Within GGA-PBEsol, SnHgSTe (I-4m2, No. 119) (remark: doubtful: two programs disagree under PBEsol) is found to have an extinction coefficient at 589 nm of 3.887.

Within HSE06+D3, C10H6Te2 (P-1, No. 2) (under biaxial strain of -2.4% in the (001) plane) is found to have an electron effective mass of 1.60 m_e.

Within revM06, InCd2AgS4 (I-42m, No. 121) is found to have a calculated smallest direct gap of 3.155 eV.

Within optB88-vdW, Hg2Cu9Ge (P4/mmm, No. 123) is found to have a formation energy of 0.11 eV/atom.

Within SevenNet-l3i5 (machine-learned potential), SnTaTi2 (P4_2/mmc, No. 131) (under biaxial strain of +2% in the (001) plane) is found to have an energy relative to the unstrained cell of 10.26 meV/atom and a mean in-plane stress, positive in tension of 4.433 GPa.

Within GGA-PBEsol, CuBaPS4 (I-4, No. 82) (under biaxial strain of +4.5% in the (001) plane) is found to have an energy relative to the unstrained cell of 13.43 meV/atom and a mean in-plane stress, positive in tension of 2.092 GPa.

Within HSE06 hybrid DFT, MgBa2F6 (I4/mmm, No. 139) ([001]–[100] shear strain: +0.75%) is found to have a calculated smallest direct gap of 9.115 eV, an energy relative to the unstrained cell of 0.100 meV/atom and a shear stress of 0.253 GPa.

C8H10N2O6 (P1, No. 1) was studied in r2SCAN+D3(BJ) (remark: doubtful), where its electron effective mass equals 5.29 m_e.

Within HSE06 hybrid DFT, Al2In3PSb4 (C2, No. 5) (under biaxial strain of -3% in the (001) plane) is found to have a calculated smallest direct gap of 1.319 eV, a hole mass (harmonic mean over directions) of 0.180 m_e, an energy relative to the unstrained cell of 17.08 meV/atom and a mean in-plane stress, positive in tension of -3.033 GPa.

VNi2Ge (P21/m) was studied in DFT-LDA, where its density of states within about 0.2 eV of the Fermi level equals 0.779 states/eV per atom.

Within r2SCAN meta-GGA, antiperovskite Li3SeH (under biaxial strain of -0.5% in the (111) plane) is found to have a volume of 11.9 Å³/atom.

NiCo3Zr2 (R-3m, No. 166) (under biaxial strain of +1.5% in the (10-10) plane) was studied in PET-OMAD-S (machine-learned potential), where its volume equals 13.4 Å³/atom.